First-principles data

C13H10FNO [P21]; r2SCAN+rVV10; E_f: -0.2 eV per atom
Ba2AlSb2 [Ibam]; r2SCAN+rVV10; E_f: -0.9 eV per atom